First-principles data

At the hybrid DFT (HSE06) level, AuSnF<sub>9</sub> in P-3 shows a computed band gap of 3.37 eV.

According to DFT (r2SCAN), BaAl<sub>2</sub>ZrO<sub>6</sub> in P-1 has a computed band gap of 5.57 eV.

At the DFT (PBEsol) level, Mg<sub>6</sub>Cu<sub>16</sub>Si<sub>7</sub> in Fm-3m shows a computed band gap of 0.00 eV.

According to DFT (r2SCAN), Na2S in Pnma has a computed band gap of 2.90 eV.

At the hybrid DFT (HSE06) level, VB<sub>2</sub>O<sub>4</sub> in C2/c shows a computed band gap of 4.87 eV.

According to hybrid DFT (HSE06), ZnBeS<sub>2</sub> in Pca2<sub>1</sub> has a computed band gap of 4.42 eV.

At the hybrid DFT (HSE06) level, Ga4Al2O9 in P-3c1 shows a computed band gap of 5.59 eV.

At the HSEsol level, K<sub>7</sub>Ba<sub>8</sub>InNb<sub>8</sub>S<sub>32</sub> in P1 shows a computed band gap of 2.93 eV.